Simulation summary

Compound & Symmetry & System & Theory & a-axis lattice constant [Å] & Unit-cell parameter c [Å] & avg. dopant–NN distance (6 neighbors) [Å] & Relative change in mean atomic volume [%] \\
\hline
hexagonal CN$_2$NbW$_2$ & P$\bar{6}$m2 & As at the N position ($\mathrm{As_{N}}$), substituted fraction x = 1/8 & DFT (PBEsol) & 2.945 & 8.669 & 2.371 & 5.163 \\